Relaxed structures from a DFT study of an ordered monolayer of the thiol C18H38S (R-SH → RS* + ½ H2, R = octadecyl) on bare Co(0001)

They can include metastable forms, forms that only their symmetry keeps from distorting, and reference structures, such as a clean host or a free molecule. Many lattices were held, and may come from another functional. Learned potentials proposed many of the starting structures, and made any amorphous part.

A slab (36 C, 28 Co, 74 H and 2 S atoms, net moment 45 μB), relaxed in rev-vdW-DF2 with the first 14 atoms held:
140
Lattice="-8.6217 -2.1333 0 0 -4.2666 0 0 0 48" pbc="T T F"
Co -6.158 -4.978 1
Co -3.695 -4.978 1
Co -7.39 -2.844 1
Co -4.927 -2.844 1
Co -2.463 -2.844 1
Co 0 -2.844 1
Co -1.232 -0.711 1
Co -7.39 -5.689 3.001
Co -6.158 -3.556 3.001
Co -3.695 -3.555 3.001
Co -1.232 -3.555 3.001
Co -4.927 -1.422 3.001
Co -2.463 -1.422 3.001
Co 0 -1.422 3.001
Co -8.613 -4.975 5.046
Co -6.133 -4.968 5.035
Co -3.686 -4.985 5.015
Co -7.38 -2.851 5.022
Co -4.931 -2.834 5.047
Co -2.452 -2.841 5.025
Co -1.222 -0.711 5.031
Co -7.362 -5.672 6.938
Co -3.694 -3.583 6.934
Co -1.261 -3.576 6.985
Co -8.602 -3.512 6.989
Co -6.173 -3.542 7.016
Co -4.894 -1.409 7.01
Co -2.448 -1.441 6.976
S -1.082 -2.203 8.732
S -5.457 -2.498 8.857
H -6.984 -4.972 9.575
H -2.467 -4.731 9.753
C -6.577 -5.87 10.068
H -3.088 -2.113 10.082
C -2.182 -1.486 10.059
H -7.409 -2.297 10.282
H -4.962 -4.82 11.023
C -5.775 -5.512 11.316
H -0.529 -0.851 11.279
C -1.419 -1.502 11.37
H -1.037 -2.522 11.567
H -5.284 -2.158 11.706
H -7.078 -3.94 12.061
H -2.709 -4.309 12.319
C -6.608 -4.869 12.436
C -2.265 -1.031 12.551
H -7.444 -5.544 12.71
H -3.117 -1.722 12.701
H -4.943 -3.879 13.401
C -5.773 -4.556 13.685
H -0.583 -0.256 13.653
C -1.444 -0.932 13.832
H -5.29 -5.488 14.039
H -1.005 -1.921 14.068
H -7.038 -2.993 14.5
C -6.555 -3.927 14.844
H -2.717 -3.725 14.765
C -2.233 -4.686 15.031
H -7.382 -4.604 15.139
H -3.058 -1.12 15.265
H -4.859 -2.948 15.766
H -0.522 -3.806 16.005
C -5.682 -3.627 16.068
C -1.36 -4.485 16.265
H -5.189 -4.561 16.402
H -0.89 -1.18 16.549
H -6.929 -2.072 16.922
H -2.608 -2.964 17.158
C -6.432 -3.005 17.251
C -2.113 -3.908 17.459
H -7.248 -3.686 17.567
H -2.931 -4.597 17.751
H -4.715 -2.024 18.134
H -0.388 -2.97 18.354
C -5.531 -2.703 18.453
C -1.211 -3.646 18.66
H -5.032 -3.636 18.78
H -0.724 -0.324 18.97
H -6.763 -5.412 19.324
H -2.442 -2.098 19.534
C -6.262 -2.078 19.646
C -1.944 -3.035 19.85
H -7.074 -2.757 19.975
H -2.759 -3.715 20.17
H -4.532 -5.366 20.505
H -0.211 -2.071 20.709
C -5.346 -1.776 20.836
C -1.027 -2.748 21.035
H -4.845 -2.709 21.159
H -0.53 -3.685 21.352
H -6.57 -4.483 21.711
H -2.253 -1.194 21.907
C -6.065 -5.415 22.033
C -1.748 -2.126 22.227
H -6.874 -1.827 22.37
H -2.558 -2.806 22.561
H -4.33 -4.43 22.876
H -0.014 -1.146 23.066
C -5.14 -5.108 23.213
C -0.823 -1.825 23.403
H -4.636 -1.772 23.537
H -0.319 -2.757 23.723
H -6.362 -3.547 24.089
H -2.046 -4.534 24.275
C -5.856 -4.479 24.41
C -1.541 -1.199 24.596
H -6.665 -5.157 24.749
H -2.35 -1.878 24.934
H -4.122 -3.494 25.254
H -8.43 -2.346 25.435
C -4.931 -4.173 25.59
C -0.615 -0.895 25.772
H -4.426 -5.104 25.912
H -0.107 -1.826 26.089
H -6.154 -2.614 26.464
H -1.841 -3.61 26.65
C -5.651 -3.547 26.785
C -1.334 -4.542 26.968
H -6.463 -4.226 27.115
H -2.141 -0.958 27.301
H -3.927 -2.56 27.649
H -8.228 -5.686 27.814
C -4.736 -3.246 27.972
C -0.409 -4.241 28.146
H -4.23 -4.177 28.293
H -8.519 -3.038 28.456
H -5.975 -1.702 28.837
H -1.635 -2.7 29.033
C -5.475 -2.632 29.163
C -1.131 -3.632 29.347
H -6.287 -3.316 29.473
H -1.939 -4.317 29.668
H -3.759 -1.648 30.087
H -8.017 -4.788 30.242
C -4.574 -2.339 30.361
C -0.206 -3.346 30.53
H -4.109 -3.261 30.746
H -8.357 -2.138 30.9
H -5.14 -1.878 31.187
H -0.753 -2.888 31.37

A slab (36 C, 28 Co, 74 H and 2 S atoms, net moment 45 μB), relaxed in rev-vdW-DF2 with the first 14 atoms held:
140
Lattice="-8.6217 -2.1333 0 0 -4.2666 0 0 0 48" pbc="T T F"
Co -6.158 -4.978 1
Co -3.695 -4.978 1
Co -7.39 -2.844 1
Co -4.927 -2.844 1
Co -2.463 -2.844 1
Co 0 -2.844 1
Co -1.232 -0.711 1
Co -7.39 -5.689 3.001
Co -6.158 -3.556 3.001
Co -3.695 -3.555 3.001
Co -1.232 -3.555 3.001
Co -4.927 -1.422 3.001
Co -2.463 -1.422 3.001
Co 0 -1.422 3.001
Co -6.15 -4.975 5.031
Co -3.693 -4.968 5.031
Co -7.383 -2.859 5.025
Co -2.458 -2.846 5.011
Co -0.008 -2.842 5.026
Co -1.214 -0.706 5.042
Co -4.928 -2.842 5.055
Co -7.404 -5.685 6.919
Co -2.457 -1.425 6.94
Co -8.593 -3.566 7.007
Co -6.176 -3.589 7.021
Co -1.254 -3.557 6.999
Co -3.685 -3.534 6.987
Co -4.905 -1.398 6.989
S -4.981 -2.881 8.745
S -0.855 -0.507 8.815
H -7.532 -5.536 9.409
H -3.496 -4.577 9.671
C -8.353 -5.998 9.988
C -4.158 -3.832 10.133
H -0.35 -3.05 10.4
H -2.613 -2.386 10.547
H -4.991 -4.359 10.629
H -7.16 -3.408 10.608
C -3.403 -2.933 11.097
C -7.819 -2.652 11.071
H -4.083 -2.172 11.52
H -0.034 -1.071 11.54
H -6.246 -5.567 11.671
H -2.078 -4.492 11.797
C -7.063 -1.874 12.148
C -2.784 -3.761 12.231
H -7.739 -5.389 12.596
H -3.579 -4.361 12.715
H -5.769 -3.476 12.816
H -1.276 -2.326 12.833
C -2.077 -2.929 13.302
C -6.483 -2.752 13.252
H -7.291 -3.361 13.7
H -2.791 -2.2 13.73
H -4.991 -1.33 13.902
H -0.751 -0.223 14.005
C -1.483 -3.776 14.429
C -5.793 -1.948 14.351
H -6.515 -5.498 14.786
H -2.284 -4.4 14.874
H -4.466 -3.514 15.036
H -0.019 -2.328 15.096
C -0.817 -2.958 15.536
C -5.202 -2.808 15.465
H -6.001 -3.437 15.903
H -1.553 -2.252 15.962
H -3.744 -1.36 16.136
H -8.102 -2.379 16.236
C -4.542 -1.992 16.573
C -0.224 -3.81 16.659
H -5.281 -5.554 16.999
H -1.021 -4.445 17.094
H -7.398 -4.487 17.339
H -3.207 -3.545 17.27
C -3.952 -2.845 17.693
C -8.194 -5.123 17.773
H -4.749 -3.482 18.125
H -0.318 -2.288 18.194
H -2.508 -1.388 18.375
H -6.854 -2.401 18.483
C -3.306 -2.025 18.806
C -7.604 -5.97 18.901
H -4.053 -1.324 19.226
H -8.399 -2.341 19.332
H -1.969 -3.571 19.515
H -6.168 -4.503 19.585
C -2.721 -2.874 19.932
C -6.963 -5.143 20.016
H -7.714 -4.446 20.433
H -3.518 -3.514 20.358
H -1.289 -1.408 20.623
H -5.617 -2.414 20.732
C -2.085 -2.05 21.049
C -6.373 -1.719 21.147
H -2.839 -1.354 21.465
H -7.167 -2.362 21.575
H -4.948 -4.513 21.839
H -0.745 -3.59 21.764
C -1.5 -2.896 22.178
C -5.742 -5.157 22.265
H -2.296 -3.538 22.602
H -6.499 -4.464 22.679
H -0.075 -1.426 22.873
H -4.392 -2.421 22.986
C -0.872 -2.068 23.297
C -5.155 -1.732 23.397
H -1.629 -1.373 23.707
H -5.948 -2.381 23.817
H -8.15 -5.734 24.024
H -3.742 -4.521 24.107
C -0.291 -2.91 24.431
C -4.536 -5.171 24.523
H -1.087 -3.557 24.85
H -5.3 -4.484 24.934
H -7.498 -3.569 25.139
H -3.182 -2.429 25.247
C -8.298 -4.211 25.555
C -3.956 -1.751 25.655
H -0.441 -1.383 25.954
H -4.749 -2.411 26.058
H -6.958 -5.736 26.308
H -2.563 -4.538 26.402
C -7.729 -5.047 26.701
C -3.361 -0.93 26.799
H -8.528 -5.694 27.112
H -4.135 -4.519 27.203
H -6.324 -3.572 27.412
H -2.005 -2.445 27.523
C -7.133 -4.203 27.827
C -2.794 -1.786 27.93
H -7.9 -3.5 28.197
H -3.585 -2.462 28.304
H -5.808 -1.458 28.667
H -1.431 -4.56 28.76
C -6.591 -5.023 28.997
C -2.231 -0.974 29.096
H -7.391 -5.618 29.469
H -3.014 -4.622 29.566
H -6.155 -4.374 29.773
H -1.809 -1.629 29.875

A slab (36 C, 28 Co, 74 H and 2 S atoms, net moment 45 μB), relaxed in rev-vdW-DF2 with the first 14 atoms held:
140
Lattice="-8.6217 -2.1333 0 0 -4.2666 0 0 0 48" pbc="T T F"
Co -6.158 -4.978 1
Co -3.695 -4.978 1
Co -7.39 -2.844 1
Co -4.927 -2.844 1
Co -2.463 -2.844 1
Co 0 -2.844 1
Co -1.232 -0.711 1
Co -7.39 -5.689 3.001
Co -6.158 -3.556 3.001
Co -3.695 -3.555 3.001
Co -1.232 -3.555 3.001
Co -4.927 -1.422 3.001
Co -2.463 -1.422 3.001
Co 0 -1.422 3.001
Co -3.693 -4.978 5.039
Co -7.382 -2.854 5.015
Co -2.459 -2.852 5.027
Co -4.929 -2.837 5.045
Co -0.008 -2.843 5.019
Co -1.216 -0.711 5.044
Co -6.144 -4.971 5.052
Co -7.391 -5.686 6.921
Co -8.584 -3.574 6.989
Co -3.705 -3.551 6.97
Co -1.239 -3.57 6.998
Co -6.164 -3.518 7.018
Co -4.893 -1.41 7.023
Co -2.456 -1.448 6.959
S -5.272 -4.401 8.839
S -0.942 -0.628 8.776
H -3.273 -3.011 9.354
H -7.767 -5.554 9.526
C -4.128 -3.398 9.94
C -8.548 -6.126 10.055
H -4.748 -2.536 10.235
H -0.628 -3.271 10.504
H -7.222 -3.464 10.614
H -2.93 -4.971 10.787
C -3.65 -4.208 11.135
C -7.955 -2.792 11.097
H -0.127 -1.305 11.519
H -4.5 -4.758 11.583
H -2.231 -2.681 11.746
H -6.502 -5.618 11.795
C -3.007 -3.321 12.208
C -7.29 -1.999 12.226
H -3.768 -2.625 12.608
H -8.034 -5.58 12.673
H -5.928 -3.545 12.898
H -1.609 -0.524 12.959
C -6.691 -2.871 13.33
C -2.39 -4.117 13.358
H -7.478 -3.533 13.741
H -3.16 -4.78 13.797
H -1.032 -2.567 14.028
H -5.287 -1.394 14.053
C -1.793 -3.245 14.464
C -6.074 -2.056 14.466
H -6.842 -5.645 14.886
H -2.579 -2.584 14.875
H -4.708 -3.579 15.176
H -0.374 -0.442 15.189
C -1.162 -4.05 15.6
C -5.48 -2.903 15.591
H -1.924 -4.729 16.029
H -6.265 -3.565 16.005
H -8.426 -4.645 16.291
H -4.091 -1.405 16.305
C -0.571 -3.189 16.716
C -4.873 -2.07 16.721
H -5.647 -5.663 17.135
H -1.358 -2.528 17.127
H -3.495 -3.576 17.442
H -7.789 -2.535 17.44
C -8.572 -6.137 17.851
C -4.272 -2.904 17.853
H -5.051 -3.57 18.272
H -0.72 -0.411 18.277
H -7.204 -4.612 18.545
H -2.891 -1.393 18.555
C -7.977 -5.283 18.969
C -3.669 -2.06 18.976
H -0.137 -2.482 19.379
H -4.446 -1.388 19.388
H -2.283 -3.557 19.699
H -6.583 -2.504 19.696
C -3.062 -2.886 20.11
C -7.364 -1.835 20.105
H -3.838 -3.554 20.534
H -8.138 -2.504 20.53
H -5.991 -4.581 20.799
H -1.683 -1.371 20.807
C -6.766 -5.249 21.224
C -2.459 -2.038 21.231
H -7.545 -4.579 21.634
H -3.237 -1.367 21.643
H -1.071 -3.533 21.953
H -5.376 -2.474 21.95
C -1.85 -2.863 22.364
C -6.155 -1.804 22.359
H -2.625 -3.53 22.789
H -6.93 -2.471 22.784
H -4.777 -4.555 23.055
H -0.466 -1.352 23.061
C -5.556 -5.219 23.478
C -1.247 -2.014 23.484
H -6.335 -4.544 23.882
H -2.023 -1.337 23.89
H -8.492 -5.645 24.221
H -4.177 -2.448 24.216
C -0.647 -2.836 24.624
C -4.956 -1.772 24.618
H -1.429 -3.497 25.047
H -5.737 -2.434 25.041
H -3.567 -4.534 25.318
H -7.878 -3.467 25.323
C -4.359 -5.186 25.737
C -0.049 -1.984 25.743
H -5.134 -4.501 26.128
H -0.822 -1.297 26.135
H -7.321 -5.628 26.507
H -3.006 -2.426 26.504
C -8.091 -4.936 26.897
C -3.78 -1.737 26.892
H -0.264 -3.447 27.322
H -4.573 -2.385 27.313
H -2.381 -4.514 27.585
H -6.679 -3.455 27.584
C -7.487 -4.079 28.009
C -3.185 -0.879 28.007
H -3.954 -4.443 28.374
H -8.25 -3.369 28.377
H -6.162 -5.597 28.855
H -1.846 -2.384 28.856
C -6.941 -4.889 29.184
C -2.635 -1.686 29.183
H -7.739 -5.477 29.668
H -3.428 -2.285 29.661
H -6.497 -4.235 29.952
H -2.203 -1.028 29.954

A slab (18 C, 16 Co, 37 H and 1 S atoms, net moment 26.2 μB), relaxed in rev-vdW-DF2 with the first 8 atoms held:
72
Lattice="2.4633 4.2666 0 -4.9267 0 0 0 0 48" pbc="T T F"
Co -2.463 1.422 1
Co 0 1.422 1
Co -1.232 3.555 1
Co 1.232 3.555 1
Co -3.695 0.711 3.001
Co -1.232 0.711 3.001
Co -2.463 2.844 3.001
Co 0 2.844 3.001
Co -2.453 1.415 5.033
Co 0.005 1.421 5.045
Co -1.216 3.553 5.032
Co 1.235 3.556 5.016
Co -2.452 2.842 6.932
Co -3.674 0.704 6.976
Co -1.251 0.688 7.004
Co 0.021 2.871 7.002
S -0.171 1.517 8.717
H -1.655 3.082 9.831
H -2.77 0.879 10.114
C -1.084 2.208 10.188
C -1.974 1.159 10.828
H -0.296 2.557 10.876
H -1.387 0.241 11.02
H -3.117 2.617 11.951
H -4.371 0.451 12.079
C -2.584 1.665 12.137
C -3.543 0.668 12.78
H -1.774 1.909 12.851
H -0.557 3.971 12.935
H 0.308 2.124 13.968
C -4.107 1.152 14.114
H 1.471 4.238 14.075
C -0.146 0.165 14.762
H -3.272 1.358 14.81
H -2.102 3.456 14.894
H -1.187 1.619 15.981
C -0.681 0.642 16.11
H -0.036 3.736 16.089
H 0.168 0.834 16.793
C 0.818 3.926 16.768
H 1.321 2.948 16.896
H -2.669 1.121 17.991
C -2.167 0.142 18.12
H -1.526 3.242 18.118
H -1.311 0.333 18.795
C -0.666 3.432 18.789
H -0.165 2.453 18.918
H -4.139 0.636 20.015
C -1.176 3.922 20.143
H -3.002 2.762 20.157
C -2.138 2.951 20.822
H -0.315 4.112 20.812
H -1.639 1.97 20.949
H -0.67 0.16 22.051
H 0.459 2.292 22.215
C -2.636 3.445 22.178
H -1.769 3.635 22.84
C 1.332 2.479 22.87
H -3.098 1.497 22.994
H 0.351 3.961 24.101
C 0.852 2.982 24.23
H -0.978 1.828 24.311
C -0.093 2.021 24.947
H 1.73 3.179 24.875
H 0.406 1.04 25.069
H -1.059 3.505 26.184
C -0.548 2.532 26.314
H -2.376 1.349 26.452
H 0.34 2.74 26.937
C -1.472 1.562 27.046
H -0.967 0.6 27.233
H -1.795 1.965 28.019

A slab (18 C, 16 Co, 37 H and 1 S atoms, net moment 26 μB), relaxed in rev-vdW-DF2 with the first 8 atoms held:
72
Lattice="-4.9267 0 0 0 -4.2666 0 0 0 48" pbc="T T F"
Co -2.463 -2.844 1
Co 0 -2.844 1
Co -3.695 -0.711 1
Co -1.232 -0.711 1
Co -3.695 -3.555 3.001
Co -1.232 -3.555 3.001
Co -2.463 -1.422 3.001
Co 0 -1.422 3.001
Co -4.926 -2.854 5.01
Co -3.69 -0.706 5.033
Co -1.234 -0.706 5.035
Co -2.464 -2.848 5.052
Co -0.001 -1.413 6.937
Co -3.736 -3.57 7.005
Co -1.196 -3.557 7.006
Co -2.462 -1.402 6.98
S -2.477 -3.014 8.704
H -1.745 -0.638 10.029
H -4.219 -0.799 10.122
C -2.348 -4.016 10.271
C -3.709 -0.121 10.834
H -4.339 -3.481 10.911
H -1.782 -3.374 10.969
H -2.906 -1.662 12.129
H -0.469 -1.941 12.19
C -3.57 -0.78 12.21
C -4.894 -1.2 12.843
H -0.649 -0.329 12.891
H -3.052 -0.078 12.895
H -4.038 -2.654 14.201
C -4.723 -1.786 14.244
H -1.611 -2.966 14.273
C -1.107 -2.206 14.905
H -1.795 -1.339 14.94
H -4.217 -1.037 14.888
H -0.239 -3.636 16.279
C -0.923 -2.766 16.314
H -2.745 -3.929 16.36
H -0.412 -2.008 16.941
C -2.23 -3.175 16.988
H -2.91 -2.303 17.03
C -2.039 -3.739 18.394
H -3.874 -0.616 18.45
H -1.366 -0.35 18.351
H -1.515 -2.989 19.019
C -3.345 -4.137 19.077
H -4.016 -3.258 19.129
H -2.481 -1.326 20.425
H -0.062 -1.575 20.548
C -3.147 -0.444 20.479
H -2.611 -3.967 21.102
H -0.187 -4.218 21.234
C -4.449 -0.835 21.173
H -3.576 -2.297 22.507
C -4.239 -1.412 22.571
H -1.154 -2.542 22.665
H -3.693 -0.673 23.189
C -0.607 -1.8 23.28
H -1.269 -0.916 23.346
H -4.641 -3.253 24.61
C -0.379 -2.37 24.678
H -2.209 -3.517 24.81
H -4.754 -1.626 25.285
C -1.662 -2.759 25.407
H -2.332 -1.881 25.465
H -0.736 -4.176 26.747
C -1.415 -3.306 26.812
H -3.242 -0.217 26.981
H -0.875 -2.545 27.405
C -2.694 -3.707 27.541
H -3.371 -2.847 27.659
H -2.48 -4.107 28.544

A slab (18 C, 16 Co, 37 H and 1 S atoms, net moment 26 μB), relaxed in rev-vdW-DF2 with the first 8 atoms held:
72
Lattice="-4.9267 0 0 0 -4.2666 0 0 0 48" pbc="T T F"
Co -2.463 -2.844 1
Co 0 -2.844 1
Co -3.695 -0.711 1
Co -1.232 -0.711 1
Co -3.695 -3.555 3.001
Co -1.232 -3.555 3.001
Co -2.463 -1.422 3.001
Co 0 -1.422 3.001
Co -2.457 -2.835 5.03
Co -0.008 -2.836 5.031
Co -3.694 -0.715 5.016
Co -1.231 -0.704 5.039
Co -3.697 -3.562 6.931
Co -1.24 -3.532 6.988
Co -4.894 -1.411 6.993
Co -2.494 -1.409 6.992
S -1.206 -2.075 8.698
H -2.998 -4.119 10.043
H -0.513 -4.014 9.99
C -1.102 -3.118 10.242
C -2.479 -3.471 10.777
H -3.085 -2.551 10.875
H -0.536 -2.502 10.962
H -1.774 -0.831 12.025
C -2.371 -4.172 12.136
H -4.295 -0.896 12.09
H -1.797 -3.529 12.832
C -3.715 -0.247 12.774
H -4.313 -3.589 12.89
H -2.967 -1.855 14.015
H -0.557 -1.936 14.149
C -3.566 -0.93 14.133
C -4.892 -1.27 14.809
H -2.974 -0.276 14.804
H -0.567 -0.348 14.923
H -4.112 -2.854 16.062
H -1.7 -2.951 16.216
C -4.717 -1.933 16.175
H -4.124 -1.265 16.831
C -1.108 -2.277 16.867
H -1.714 -1.357 16.978
H -0.311 -3.847 18.126
C -0.921 -2.93 18.236
H -2.825 -3.957 18.288
C -2.234 -3.277 18.934
H -0.33 -2.254 18.885
H -2.845 -2.36 19.042
H -1.424 -0.569 20.198
C -2.04 -3.922 20.305
H -3.936 -0.697 20.368
H -1.453 -3.239 20.95
C -3.349 -0.008 21.008
H -3.967 -3.362 21.112
H -2.523 -1.553 22.279
C -3.145 -0.643 22.383
H -0.105 -1.7 22.472
H -2.557 -4.218 23.019
C -4.445 -0.999 23.099
H -0.144 -0.09 23.2
H -3.589 -2.522 24.375
C -4.219 -1.617 24.478
H -1.161 -2.702 24.61
H -3.63 -0.912 25.098
C -0.578 -1.98 25.217
H -1.217 -1.081 25.309
H -4.603 -3.46 26.504
C -0.327 -2.572 26.604
H -2.193 -3.688 26.765
H -4.681 -1.844 27.209
C -1.607 -2.953 27.343
H -2.25 -2.073 27.504
H -1.391 -3.398 28.327

A slab (18 C, 20 Co, 37 H and 1 S atoms, net moment 32.3 μB), relaxed in rev-vdW-DF2 with the first 10 atoms held:
76
Lattice="-6.1583 -2.1333 0 0 -4.2666 0 0 0 48" pbc="T T F"
Co -3.695 -4.978 1
Co -4.927 -2.844 1
Co -2.463 -2.844 1
Co 0 -2.844 1
Co -1.232 -0.711 1
Co -4.927 -5.689 3.001
Co -3.695 -3.555 3.001
Co -1.232 -3.555 3.001
Co -2.463 -1.422 3.001
Co 0 -1.422 3.001
Co -6.156 -4.968 5.028
Co -3.702 -4.972 5.039
Co -2.474 -2.848 5.029
Co -1.227 -0.711 5.02
Co -4.921 -2.838 5.063
Co -1.247 -3.547 6.944
Co -2.439 -1.422 6.943
Co -4.95 -5.659 7.004
Co -3.651 -3.588 7.028
Co -0.03 -1.417 6.99
S -4.911 -2.904 8.706
H -1.61 -1.668 9.571
H -5.557 -4.75 10.111
H -1.16 -4.344 10.195
C -5.713 -3.664 10.213
C -1.021 -1.163 10.363
H -5.117 -3.295 11.064
H -3.638 -1.646 11.18
C -1.554 -1.545 11.745
H -3.126 -4.332 11.777
H -1.436 -2.634 11.905
C -3.014 -1.154 11.952
H -0.937 -1.059 12.526
H -5.628 -5.856 12.856
C -3.523 -1.505 13.349
H -5.086 -4.28 13.432
H -3.408 -2.593 13.521
C -4.972 -5.368 13.602
H -2.875 -1.018 14.105
H -1.404 -3.683 14.533
C -5.455 -5.713 15.01
H -0.869 -2.096 15.087
H -5.334 -2.533 15.186
C -0.747 -3.181 15.27
H -4.801 -5.217 15.753
H -3.329 -3.623 16.211
C -1.221 -3.514 16.683
H -2.795 -2.032 16.757
H -1.097 -4.599 16.869
C -2.671 -3.116 16.945
H -0.565 -3.009 17.419
H -5.252 -3.559 17.902
C -3.141 -3.443 18.361
H -4.718 -1.963 18.433
H -3.014 -4.527 18.551
C -4.59 -3.046 18.628
H -2.483 -2.934 19.092
H -1.007 -1.356 19.623
H -0.469 -4.018 20.127
C -5.048 -3.363 20.05
H -4.917 -4.445 20.246
C -0.336 -0.832 20.333
H -4.382 -2.849 20.771
H -2.895 -1.282 21.388
C -0.769 -1.134 21.766
H -2.358 -3.932 21.852
H -0.631 -2.214 21.971
C -2.211 -5.008 22.073
H -0.092 -0.609 22.468
H -4.759 -5.448 23.155
C -2.615 -1.021 23.521
H -4.233 -3.83 23.661
H -2.456 -2.094 23.74
C -4.064 -4.908 23.82
H -1.936 -4.737 24.198
H -4.343 -5.142 24.859

A slab (18 C, 20 Co, 37 H and 1 S atoms, net moment 32.3 μB), relaxed in rev-vdW-DF2 with the first 10 atoms held:
76
Lattice="-6.1583 -2.1333 0 0 -4.2666 0 0 0 48" pbc="T T F"
Co -3.695 -4.978 1
Co -4.927 -2.844 1
Co -2.463 -2.844 1
Co 0 -2.844 1
Co -1.232 -0.711 1
Co -4.927 -5.689 3.001
Co -3.695 -3.555 3.001
Co -1.232 -3.555 3.001
Co -2.463 -1.422 3.001
Co 0 -1.422 3.001
Co -3.688 -4.967 5.042
Co -4.917 -2.84 5.018
Co -2.46 -2.837 5.045
Co -0.004 -2.842 5.025
Co -1.233 -0.701 5.04
Co -4.924 -5.694 6.949
Co -6.154 -3.56 6.947
Co -3.745 -3.545 7.006
Co -1.175 -3.545 7.008
Co -2.457 -1.401 6.998
S -2.512 -4.197 8.698
H -4.623 -1.986 9.639
H -2.221 -1.799 10.209
C -2.86 -5.168 10.252
H -4.955 -4.628 10.264
C -4.326 -5.525 10.421
H -2.511 -4.515 11.068
H -0.127 -0.939 11.368
C -4.568 -1.835 11.818
H -0.531 -3.555 11.858
H -3.896 -2.701 11.983
C -6.008 -2.269 12.076
H -4.277 -5.348 12.576
H -1.7 -1.973 13.159
C -0.059 -0.607 13.516
H -2.203 -4.591 13.558
H -5.487 -3.542 13.745
C -1.467 -1.112 13.816
H -5.974 -6.175 14.207
H -3.257 -2.944 14.94
H -3.815 -5.569 15.284
C -1.663 -1.519 15.276
H -0.907 -2.282 15.55
C -3.059 -2.059 15.577
H -1.458 -0.647 15.928
H -4.843 -3.875 16.715
C -3.262 -2.433 17.044
H -5.416 -2.235 17.043
H -2.501 -3.181 17.342
C -4.655 -2.982 17.345
H -3.073 -1.544 17.678
H -0.286 -2.651 18.493
C -4.859 -3.345 18.814
H -0.855 -1.009 18.818
H -4.099 -4.092 19.118
C -0.095 -1.757 19.12
H -4.67 -2.452 19.442
H -1.895 -3.541 20.284
C -0.294 -2.116 20.592
H -2.446 -1.894 20.613
H -5.696 -5.003 20.891
C -1.691 -2.649 20.908
H -0.092 -1.224 21.216
H -3.498 -4.414 22.097
C -1.879 -3.005 22.382
H -4.028 -2.76 22.426
H -1.129 -3.768 22.671
C -3.277 -3.522 22.716
H -1.659 -2.116 23.004
H -5.106 -5.277 23.925
C -3.456 -3.874 24.193
H -5.62 -3.614 24.285
H -2.709 -4.64 24.476
C -4.861 -4.38 24.518
H -3.228 -2.984 24.809
H -4.966 -4.642 25.582

A slab (18 C, 20 Co, 37 H and 1 S atoms, net moment 32.3 μB), relaxed in rev-vdW-DF2 with the first 10 atoms held:
76
Lattice="-6.1583 -2.1333 0 0 -4.2666 0 0 0 48" pbc="T T F"
Co -3.695 -4.978 1
Co -4.927 -2.844 1
Co -2.463 -2.844 1
Co 0 -2.844 1
Co -1.232 -0.711 1
Co -4.927 -5.689 3.001
Co -3.695 -3.555 3.001
Co -1.232 -3.555 3.001
Co -2.463 -1.422 3.001
Co 0 -1.422 3.001
Co -6.151 -4.97 5.046
Co -3.696 -4.976 5.037
Co -4.928 -2.84 5.039
Co -2.47 -2.846 5.029
Co -1.224 -0.712 5.019
Co -2.455 -1.423 6.947
Co -4.915 -5.683 7
Co -1.228 -3.565 6.951
Co -3.66 -3.544 6.99
Co -0.035 -1.413 7.01
S -5.072 -4.31 8.737
H -1.77 -3.128 9.53
H -5.709 -6.208 10.1
C -5.881 -5.125 10.213
H -1.338 -1.556 10.211
C -1.194 -2.645 10.347
H -5.304 -4.761 11.079
H -3.826 -3.139 11.133
C -1.745 -3.075 11.709
H -1.641 -4.17 11.828
H -3.301 -1.58 11.768
C -3.202 -2.673 11.919
H -1.128 -2.627 12.512
H -5.826 -3.112 12.816
C -3.717 -3.046 13.307
H -5.27 -5.81 13.402
H -3.613 -4.138 13.46
C -5.163 -2.634 13.564
H -3.067 -2.579 14.073
H -1.597 -0.952 14.506
H -1.056 -3.629 15.048
C -5.645 -2.982 14.971
H -5.526 -4.07 15.144
C -0.934 -0.447 15.236
H -4.987 -2.49 15.714
H -3.511 -5.153 16.203
H -2.974 -3.553 16.719
C -1.4 -0.768 16.654
H -1.274 -1.852 16.848
C -2.847 -4.635 16.923
H -0.739 -0.257 17.382
H -5.42 -5.064 17.917
C -3.303 -4.939 18.348
H -4.88 -3.458 18.411
C -4.75 -4.537 18.624
H -3.175 -1.753 18.554
H -2.637 -4.419 19.064
H -1.155 -2.833 19.659
C -5.19 -4.828 20.058
H -0.614 -1.218 20.128
H -5.055 -5.906 20.272
C -0.476 -2.295 20.351
H -4.516 -4.298 20.76
H -3.021 -2.733 21.444
C -0.891 -2.573 21.794
H -2.484 -1.108 21.877
H -0.746 -3.648 22.017
C -2.331 -2.18 22.112
H -0.208 -2.033 22.479
H -4.865 -2.614 23.235
C -2.717 -2.441 23.569
H -4.339 -5.253 23.709
H -2.552 -3.51 23.8
C -4.163 -2.061 23.882
H -2.03 -1.879 24.23
H -4.426 -2.28 24.928
